Calculated properties

| Compound | Symmetry | Functional | Result |
|---|---|---|---|
| Rb2PbUO6 | Fm-3m | r2SCAN shifted to the HSE06 gap | onset of direct absorption at 10 per μm 3.14 eV; direct absorption at 589 nm 0.00 per μm; efficiency of an ideal solar cell 0.5 μm thick by direct absorption 5.3 % |
| Na2SnS2F2 | C2/m | r²SCAN | electron mass (along b) 0.47 m_e; electron mass (along c) 1.1 m_e; electron mass (normal to the bc plane) 25 m_e |
| C₈H₉NOS | P1̄, no. 2 | r2SCAN+rVV10 | electrons per atom (filled shells, N 2p) 3.6; band centre from the valence band top (filled shells, N 2p) -6.00 eV; electrons per atom (filled shells, S 3p) 4.4; band centre from the valence band top (filled shells, S 3p) -1.22 eV |
| La4Au3Sn | Pmm2 | r²SCAN | net spin moment (with spin-orbit coupling) 0.15 μB per formula unit |
| sodium tantalum chloride Na₂TaCl₆ | P2₁/c, no. 14 | r2SCAN+rVV10 | volume 23.6 Å³/atom |
| intermetallic Pt₁₁In₅ | P2/m, no. 10 | r²SCAN | calculated band gap 0.00 eV |
| titanium niobium iron boride Ti₂NbFe₅B₂ | P4/mbm, no. 127 | r²SCAN | interband ε2 (3 eV) 25; interband ε2 (5 eV) 11 |
| TaSeS | R3m, no. 160 | r2SCAN+rVV10 | magnetisation 0.13 T; spin polarisation at Fermi level -46 % |